MgSe (R3m) was studied in DFT-r2SCAN, where its Hill-averaged shear modulus GH equals 17.84 GPa, its E_VRH equals 47.86 GPa, its C11 equals 76.62 GPa, its C12 equals 41.32 GPa and its C13 equals 34.03 GPa.
Within SevenNet-0 (machine-learned potential), TiTaSi3C5 (P3m1) is found to have a Hill-averaged shear modulus GH of 72.43 GPa, an E_VRH of 193.2 GPa, a C11 of 309.1 GPa, a C12 of 130.5 GPa, a C13 of 145.1 GPa and a C33 of 285.0 GPa.
ordered Cd0.8Zn0.2Te (R3m) was studied in PET-MAD-S 1.6+D3(BJ) (machine-learned potential), where its Hill-averaged shear modulus GH equals 14.28 GPa, its E_VRH equals 38.42 GPa, its C11 equals 63.50 GPa, its C12 equals 30.59 GPa, its C13 equals 27.93 GPa and its C33 equals 72.71 GPa.
Within PET-OMAD-S (machine-learned potential), CaZrTiPt2 (I-4m2) is found to have a Hill-averaged shear modulus GH of 30.32 GPa, an E_VRH of 83.53 GPa, a C11 of 171.1 GPa, a C12 of 77.92 GPa, a C13 of 92.97 GPa and a C33 of 152.0 GPa.
MgLi2SiSSe3 (Cm) was studied in DFT-PBEsol, where its Hill-averaged shear modulus GH equals 15.51 GPa, its E_VRH equals 41.14 GPa, its Poisson's ratio (Hill) equals 0.326, its speed of sound (longitudinal, polycrystalline) equals 4.378 km/s and its polycrystalline transverse sound velocity equals 2.223 km/s.
Within PET-OMAD-S (machine-learned potential), TaNb2 (Fd-3m) is found to have a Hill-averaged shear modulus GH of 35.64 GPa, an E_VRH of 99.91 GPa, a C11 of 217.4 GPa, a C12 of 145.1 GPa, a C44 of 35.33 GPa and a highest Gamma-point phonon wavenumber of the calculated cell of 326.7 cm^-1.
Within DFT-r2SCAN, calcite-type GaBO3 (R-3c) is found to have a Hill-averaged shear modulus GH of 117.5 GPa, an E_VRH of 297.9 GPa, a C11 of 456.1 GPa, a C12 of 162.5 GPa, a C13 of 114.3 GPa and a C33 of 288.5 GPa.
AgZn2Ga (R3m) was studied in PET-MAD-S 1.6 (machine-learned potential), where its Hill-averaged shear modulus GH equals 19.34 GPa, its E_VRH equals 53.71 GPa, its C11 equals 96.32 GPa, its C12 equals 66.65 GPa, its C13 equals 66.69 GPa and its C33 equals 144.8 GPa.
Li4TiSnO6 (C2/m) was studied in SevenNet-0 (machine-learned potential), where its Hill-averaged shear modulus GH equals 38.98 GPa, its E_VRH equals 104.5 GPa, its highest Gamma-point phonon wavenumber of the calculated cell equals 640.9 cm^-1, its Poisson's ratio (Hill) equals 0.340, its speed of sound (longitudinal, polycrystalline) equals 6.389 km/s and its polycrystalline transverse sound velocity equals 3.144 km/s.
Within PET-OMat-S (machine-learned potential), Nb2SiP (P4mm) is found to have a Hill-averaged shear modulus GH of 56.53 GPa, an E_VRH of 151.0 GPa, a C11 of 256.5 GPa, a C12 of 99.92 GPa, a C13 of 89.61 GPa and a C33 of 312.2 GPa.
YSc2Rh3 (P4/mmm) was studied in PET-OMAD-S (machine-learned potential), where its Hill-averaged shear modulus GH equals 43.31 GPa, its E_VRH equals 116.8 GPa, its C11 equals 178.8 GPa, its C12 equals 95.21 GPa, its C13 equals 108.0 GPa and its C33 equals 179.1 GPa.
Pd3Ag3Sn2 (P-6m2) was studied in SevenNet-l3i5 (machine-learned potential), where its Hill-averaged shear modulus GH equals 25.05 GPa, its E_VRH equals 69.99 GPa, its C11 equals 152.6 GPa, its C12 equals 96.73 GPa, its C13 equals 90.60 GPa and its C33 equals 160.3 GPa.
Within PET-OMAD-S (machine-learned potential), In3GaAl2N6 (P3m1) is found to have a Hill-averaged shear modulus GH of 69.97 GPa, an E_VRH of 182.6 GPa, a C11 of 249.8 GPa, a C12 of 110.0 GPa, a C13 of 93.20 GPa and a C33 of 313.2 GPa.
Within PET-OMat-S (machine-learned potential), Si3Ge2Sn (P3m1) is found to have a Hill-averaged shear modulus GH of 41.09 GPa, an E_VRH of 100.9 GPa, a C11 of 119.6 GPa, a C12 of 31.95 GPa, a C13 of 29.93 GPa and a C33 of 135.0 GPa.
Within MACE-MPA-0 (machine-learned potential), ordered BaZr0.5Ti0.5Se3 (Fm-3m) is found to have a Hill-averaged shear modulus GH of 23.04 GPa, an E_VRH of 60.41 GPa, a C11 of 88.15 GPa, a C12 of 35.80 GPa, a C44 of 21.16 GPa and a Poisson's ratio (Hill) of 0.311.
Within SevenNet-0 (machine-learned potential), Mg5InSi (P4/mmm) is found to have a Hill-averaged shear modulus GH of 12.39 GPa, an E_VRH of 33.78 GPa, a C11 of 61.25 GPa, a C12 of 33.66 GPa, a C13 of 30.90 GPa and a C33 of 58.27 GPa.
RbZnBiF6 (P312) was studied in DFT-PBEsol, where its Hill-averaged shear modulus GH equals 9.37 GPa, its E_VRH equals 25.17 GPa, its C11 equals 55.16 GPa, its C12 equals 38.05 GPa and its C13 equals 16.92 GPa.
TiWSi4 (F222) was studied in PET-OMat-S (machine-learned potential), where its Hill-averaged shear modulus GH equals 125.4 GPa, its E_VRH equals 305.0 GPa, its Poisson's ratio (Hill) equals 0.216, its speed of sound (longitudinal, polycrystalline) equals 7.102 km/s, its polycrystalline transverse sound velocity equals 4.274 km/s and its Debye characteristic temperature from elastic data equals 585.7 K.
Within PET-OMAD-S (machine-learned potential), ZrNbCN (P4/mmm) is found to have a Hill-averaged shear modulus GH of 147.7 GPa, an E_VRH of 372.1 GPa, a C11 of 472.5 GPa, a C12 of 218.4 GPa, a C13 of 108.4 GPa and a C33 of 513.9 GPa.
In3NP2 (Imm2) was studied in DFT-r2SCAN, where its Hill-averaged shear modulus GH equals 38.74 GPa, its E_VRH equals 100.7 GPa, its Poisson's ratio (Hill) equals 0.300, its HV (empirical estimate) equals 5.849 GPa, its speed of sound (longitudinal, polycrystalline) equals 5.048 km/s and its polycrystalline transverse sound velocity equals 2.700 km/s.
Within PET-OMat-S (machine-learned potential), Zn2Hg2SeTe3 (Pmm2) is found to have a Hill-averaged shear modulus GH of 17.33 GPa, an E_VRH of 45.32 GPa, a highest Gamma-point phonon wavenumber of the calculated cell of 166.4 cm^-1, a Poisson's ratio (Hill) of 0.307, a speed of sound (longitudinal, polycrystalline) of 3.086 km/s and a polycrystalline transverse sound velocity of 1.627 km/s.
Within PET-OMat-S (machine-learned potential), ordered GeS0.8Se0.2 (C2/m) is found to have a Hill-averaged shear modulus GH of 33.72 GPa, an E_VRH of 84.42 GPa, a Poisson's ratio (Hill) of 0.252, a speed of sound (longitudinal, polycrystalline) of 4.710 km/s, a polycrystalline transverse sound velocity of 2.713 km/s and a Debye characteristic temperature from elastic data of 326.8 K.
Within EAM (force field), Ag3PtCu2Al2 (Fmmm) (remark: doubtful: it relaxed to a cell whose proportions differ from the given one's by over 8%) is found to have a Hill-averaged shear modulus GH of 45.59 GPa, an E_VRH of 122.2 GPa, a highest Gamma-point phonon wavenumber of the calculated cell of 303.6 cm^-1, an energy relative to the composition-weighted average of Pt2CuAl and Ag2CuAl in their P4/mmm forms of 85.89 meV/atom, a Poisson's ratio (Hill) of 0.340 and a speed of sound (longitudinal, polycrystalline) of 4.444 km/s.
Within DFT-PBEsol, ordered In0.25Ga0.5Al0.25Sb (I-4) is found to have a Hill-averaged shear modulus GH of 27.53 GPa, an E_VRH of 69.74 GPa, a C11 of 75.73 GPa, a C12 of 37.27 GPa and a C13 of 37.07 GPa.